First-principles data

Formula  Space group  Method  ΔE_f [eV atom⁻¹]
Ba3O2Se  P-3m1  r²SCAN  -2.6
La2Co2I  P-6m2  GGA-PBEsol  -0.7
Mg4IrPtIn2  P-6m2  PET-OMat-S (machine-learned potential)  -0.4
Na2SrS2  P-3m1  GGA-PBEsol  -1.5